First-principles data

gas-phase protonolysis CpNi(NO) + HCOOH → Ni(HCOO)(NO) + CpH by r2SCAN-D4//ωB97X-D3(BJ) (remark: the same calculation in ωB97M-V missed its lab check on transition metals' reaction enthalpies; spin-contaminated) -> 298 K reaction enthalpy 89.7 kJ mol⁻¹
the gas-phase abstraction InCl3 + GeH3 → InCl2 + GeH3Cl by r2SCAN-D4//ωB97X-D3(BJ) -> 298 K reaction enthalpy -52.3 kJ mol⁻¹
exchange reaction GeCl4(g) + BBr3(g) → GeBrCl3(g) + BBr2Cl(g) by r2SCAN-D4//ωB97X-D3(BJ) (remark: not checked against measurements) -> 298 K reaction enthalpy -17.6 kJ mol⁻¹
gas-phase abstraction Hf(N(CH3)2)3Cp + CH3 → Hf(CH3NCH2)(N(CH3)2)2Cp + CH4 by PBE0-D3(BJ)//ωB97X-D3(BJ) (remark: the same calculation in ωB97M-V missed its lab check on transition metals' reaction enthalpies) -> 298 K reaction enthalpy -70.4 kJ mol⁻¹